Calculated properties

Crystal  Space group  Case  Functional  Remark  net magnetic moment μ [μ_B/atom]
hexagonal Co2PdNi intermetallic  P-6m2  -  PBEsol  -  1.14
monoclinic Sc2CrF8 (scandium chromium fluoride)  C2/m  (110) slab, 5.1 Å film  HISS  -  0.36
monoclinic Na3LiMn2Br4Cl4  Pm  -  SCAN  -  0.71
tetragonal Ti8Mn2CoRh5 intermetallic  I4/mmm  -  PBEsol  doubtful  0.08